Na2ZnSiSe4 (I-4, no. 82), (100) facet, 13.3 Å thick film; DFT (PBEsol); ionization potential 5.7 eV
K2MgSnTe4 (I-42m, no. 121), (100) facet, 17.1 Å thick film; r2SCAN meta-GGA; ionization potential 5.7 eV